- ordered Hf$_{0.5}$Zr$_{0.5}$O$_2$ (Pc, no. 7), Y–Ga defect pair ($\mathrm{Y_{Hf}}$–$\mathrm{Ga_{Hf}}$), polar orthorhombic phase, Hf and Zr in alternate (001) planes, charge -1, spin 1/2, about C1 symmetry, nucleus: O with 2 Hf at 2.05 to 2.14 Å and 1 Zr at 2.16 Å, 4.98 Å from the atom with the most spin: HSE06 (remark: a lower, rearranged state exists) l = 1 component of the spin population in the atom's PAW sphere 0.016 electrons